Y4C2SeS [R3m], 1/1 SL
functional: evGW0@PBEsol
calculated band gap: 0.84 eV

Fe6SiGe [Pm-3], 1 + 1 superlattice
functional: r²SCAN
bulk modulus: 170 GPa

IrRuO4 [P21/c], 1 + 1 superlattice
functional: PBEsol+DMFT
calculated band gap: 0.00 eV

SnPtSSe3 [Cm]
functional: optB88-vdW
hole mass (harmonic mean over directions): 0.357 m_e

Pd3Cu2 [R-3m]
functional: r²SCAN+D3(BJ)-ATM
volume: 13.6 Å³/atom

LaAu4Ag [F-43m]
functional: HSE
volume: 20.6 Å³/atom

Zr2Cu2SnSiP2 [P-4m2]
functional: optB88-vdW
calculated band gap: 0.00 eV

stannic selenide (SnSe2) [I-42d]
functional: mBJ
hole mass (harmonic mean over directions): 0.753 m_e

SrCaMg2Cu4 [P4/mmm], 2/2 SL
functional: GGA-PBEsol
energy of formation: 0.02 eV/atom

Al2SbAs [P-3m1], 2/2 SL
functional: r²SCAN
density of states within about 0.4 eV of the Fermi level: 0.301 states/eV per atom
shear modulus (Hill average): 28.46 GPa
Young's modulus (Hill average): 75.98 GPa
Poisson's ratio (Hill average): 0.335
longitudinal speed of sound in a polycrystal: 4.775 km/s
transverse speed of sound in a polycrystal: 2.380 km/s

SrPtSnSiGe [P4mm], 2/2 SL
functional: PET-OMAD-S (machine-learned potential)
energy of formation: -0.67 eV/atom

U2BiSbTe2 [P21/m], 2/2 SL
functional: r²SCAN
energy of formation: -0.90 eV/atom